Formula; Symmetry; System; Method; Density of states within about 0.2 eV of the Fermi level [states/eV per atom]
MoPd3(100); I4/mmm; 7.7-Å-thick slab; vdW-DF3-opt2; 1.072